- bare (110) face of tungsten, reaction SiH(NMe2)3 → Si(NMe2)3* + H* (SiH(NMe2)3 = tris(dimethylamino)silane) at a full inhibitor layer of (dimethylamino)trimethylsilane (bound by SiMe3(NMe2) → SiC5H14N* + ½ H2; 2.0 per nm²), 1.48 nm² slab cell, gas phase at 10 Pa: transition-state theory on optB88-vdW//r²SCAN+rVV10 (remark: not checked against measurements; a product has no bond to the surface, and might desorb; from a constrained structure, not a true saddle; other bonds change too; with estimated vibrations) log10 of the reverse rate constant in s⁻¹ at 250 °C -17.3
- bare (111) face of copper, reaction HfCp(NMe2)3 → C11H22HfN3* + H* (by C-H scission; HfCp(NMe2)3 = (cyclopentadienyl)tris(dimethylamido)hafnium) at a full inhibitor layer of diethyl sulfide (bound by Et2S → C4H9S* + ½ H2; 2.7 per nm²), 1.48 nm² slab cell, gas phase at 10 Pa: transition-state theory on rev-vdW-DF2//r²SCAN+rVV10 (remark: not checked against measurements; a product has no bond to the surface, and might desorb; an unconfirmed saddle; with estimated vibrations) log10 of the reverse rate constant in s⁻¹ at 250 °C 11.0
- pristine (100) surface of TiN, reaction GaCl3 → GaCl2* + Cl*, 1.16 nm² slab cell, gas phase at 10 Pa: transition-state theory on r²SCAN+rVV10 (remark: this method missed its lab check on sticking probabilities; a higher saddle may lie on the way; other bonds change too; the saddle may be that of another motion) log10 of the reverse rate constant in s⁻¹ at 250 °C 7.6
- amorphous HfO₂ with 6.7 OH per 100 Å² of surface, reaction [C2H3O2]* + HfCp2Cl2 → Cl* + [C2H3O2]Hf(C5H5)2Cl* (HfCp2Cl2 = dichlorobis(cyclopentadienyl)hafnium) at a full inhibitor layer of acetic acid (bound by AcOH + OH* → C2H3O2* + H2O; 6.7 per nm²), 1.19 nm² slab cell, gas phase at 10 Pa: transition-state theory on rev-vdW-DF2//r²SCAN+rVV10 (remark: not checked against measurements; a higher saddle may lie on the way; an unconfirmed saddle; in the adsorbed product the ligand only bridges to the surface; one patch of a glass that a learned potential made; with estimated vibrations) log10 of the reverse rate constant in s⁻¹ at 250 °C 11.3
- amorphous Si₂N₂O with surface coverages of 1.7 nm⁻² for NH₂, 3.4 nm⁻² for OH and 3.4 nm⁻² for NH, reaction N-H* + BCl3 → N-BCl2* + HCl, 1.18 nm² slab cell, gas phase at 10 Pa: transition-state theory on rev-vdW-DF2//r²SCAN+rVV10 (remark: this method missed its lab check on sticking probabilities; its edge-sharing tetrahedra may be unusually reactive; one patch of a glass that a learned potential made; the adsorbed by-product has given its proton to another atom; the slab has a lower form; with estimated vibrations) log10 of the reverse rate constant in s⁻¹ at 250 °C 10.3
- amorphous Al₂O₃ with 7.2 OH per 100 Å² of surface, reaction [C5H7O2]* + HfCl4 → Cl* + [C5H7O2]HfCl3* at a full inhibitor layer of acetylacetone (enol) (bound by Hacac + OH* → C5H7O2* + H2O; 3.6 per nm²), 1.11 nm² slab cell, gas phase at 10 Pa: transition-state theory on optB88-vdW//r²SCAN+rVV10 (remark: not checked against measurements; a product has no bond to the surface, and might desorb; an unconfirmed saddle; one patch of a glass that a learned potential made; the slab has a lower form; with estimated vibrations) log10 of the reverse rate constant in s⁻¹ at 250 °C -3.1
- bare (0001) face of cobalt, reaction C6H6N* + H2 → aniline + H* at a full inhibitor layer of aniline (bound by aniline → C6H6N* + ½ H2; 2.0 per nm²), 1.47 nm² slab cell, gas phase at 10 Pa: transition-state theory on r²SCAN+rVV10 (remark: this method missed its lab check on layers' densities and losses) log10 of the reverse rate constant in s⁻¹ at 250 °C 2.7, Arrhenius desorption energy E_des of the gaseous product, T = 250 °C 1.27 eV, log10 A (s⁻¹) for desorption of the gaseous product at 250 °C 18.6, decadic logarithm of the rate constant for release of the gaseous product from the surface in s⁻¹ at 250 °C 6.3, log10 of the reactive sticking probability at 250 °C -6.4
- bare (0001) face of ruthenium, reaction Hf(NMe2)4 → C8H23HfN4* + H* (by C-H scission; Hf(NMe2)4 = tetrakis(dimethylamido)hafnium) at a full inhibitor layer of isopropanol (bound by iPrOH → C3H7O* + ½ H2; 3.8 per nm²), less one molecule per cell,, 1.57 nm² slab cell, gas phase at 10 Pa: transition-state theory on r²SCAN+rVV10 (remark: not checked against measurements; no path to this product was searched; the inhibitors move aside, over an unknown barrier; with estimated vibrations) log10 of the reverse rate constant in s⁻¹ at 250 °C 0.3
- amorphous SiO₂ with 4.1 OH per 100 Å² of surface, reaction [C4H9O3P]H* + HfI4 → [C4H9O3P]HfI3* + HI at a full inhibitor layer of butylphosphonic acid (bound by BuPO3H2 + OH* → PC4H10O3* + H2O; 3.4 per nm²), 1.45 nm² slab cell, gas phase at 10 Pa: transition-state theory on ωB97M-V//r²SCAN+rVV10 (remark: not checked against measurements; a chelated product may be lower; one patch of a glass that a learned potential made; the slab has a lower form; with estimated vibrations) log10 of the reverse rate constant in s⁻¹ at 250 °C 8.9, Arrhenius desorption energy E_des of the gaseous product, T = 250 °C 0.69 eV, decadic logarithm of the rate constant for release of the gaseous product from the surface in s⁻¹ at 250 °C 9.5
- bare Mo(110), reaction acetone → C3H5O* + H* (by C-H scission), 1.12 nm² cell, gas at 10 Pa: transition-state theory on optB88-vdW//r²SCAN+rVV10 (remark: r2SCAN+rVV10 missed its lab check on sticking probabilities) log10 of the reverse rate constant in s⁻¹ at 250 °C 3.5, log10 of the reactive sticking probability at 250 °C 0.0
- a-Si₃N₄ surface bearing 4.3 NH₂ groups and 4.3 NH groups per nm², reaction N-H* + SiH(NMe2)3 → N-SiH(NMe2)2* + HNMe2 (SiH(NMe2)3 = tris(dimethylamino)silane), 1.16 nm² slab cell, gas phase at 10 Pa: transition-state theory on r²SCAN+rVV10 (remark: this method missed its lab check on sticking probabilities; its edge-sharing tetrahedra may be unusually reactive; one patch of a glass that a learned potential made; the slab has a lower form) log10 of the reverse rate constant in s⁻¹ at 250 °C -1.3, log10 of the reactive sticking probability at 250 °C -11.6
- AlN(0001) with 0.75 ML NH₂ + 0.25 ML NH₃ on the surface Al atoms, reaction N-H* + MoF6 → N-MoF5* + HF, 1.00 nm² slab cell, gas phase at 10 Pa: transition-state theory on ωB97M-V//r²SCAN+rVV10 (remark: r2SCAN+rVV10 missed its lab check on sticking probabilities; a lower path may exist; a proton moves first, over the path's highest saddle; other bonds change too; the polar slab has an unscreened field) log10 of the reverse rate constant in s⁻¹ at 250 °C 3.2